Task: estimate the DD-PBE0 on HSE06 geometries result for nitrogen on a lattice site neighboring tin on a lattice site in diamond cubic Si (Fd-3m, #227) (charge 0, spin 1/2, about C3v symmetry, nucleus: Si with 4 Si at 2.35 to 2.36 Å, 7.78 Å from the atom with the most spin, mean of 3 alike) (remark: the isotropic part lacks core polarization).
Answer: ²⁹Si isotropic hyperfine coupling constant -7.02 MHz and axial spin-dipolar term b of the ²⁹Si A-tensor (A∥ = a_iso + 2b) -0.60 MHz